Calculations on the gas-phase silylation IrCl3 + SiH2Cl2 → Ir(SiHCl2)Cl2 + HCl with ωB97X-D3(BJ) yield a ΔS_rxn at 298 K and 1 bar of -20.9 J/(mol K) and a zero-point energy correction to the reaction enthalpy of -4.3 kJ mol⁻¹.

Calculations on the gas-phase ligand exchange HfH3Cl + AlH3 → HfH4 + AlH2Cl with ωB97X-D3(BJ) yield a ΔS_rxn at 298 K and 1 bar of -1.5 J/(mol K) and a zero-point energy correction to the reaction enthalpy of -0.1 kJ mol⁻¹.

With ωB97X-D3(BJ), we obtain for the oxidative addition reaction Pt(CH3)2(CO) + GeH4 → PtH(GeH3)(CH3)2(CO) in the gas phase (remark: a species has a lower, rearranged form; the bond is only partly broken in the product) a ΔS_rxn at 298 K and 1 bar of -141.7 J/(mol K) and a zero-point energy correction to the reaction enthalpy of 9.3 kJ mol⁻¹.